DFT results

| compound | space group | case | functional | remark | a_iso(⁹¹Zr) [MHz] |
|---|---|---|---|---|---|
| monoclinic ZrO₂ | P2₁/c | oxygen vacancy defect paired with nitrogen substituting for oxygen (VO–NO), charge 0, spin 1/2, on the O site with 4 Zr at a mean 2.21 Å and the O site with 3 Zr at a mean 2.09 Å, about C1 symmetry, nucleus: Zr with 6 O at 2.04 to 2.27 Å, with the most spin | HSE06 | hardly checked against measurements for such a metal; much of the isotropic part may be the PAW potential's error; the isotropic part is numerically unsure by about 3 MHz; the orbital term is left out, and may be large; the isotropic part lacks core polarization | -82.8 |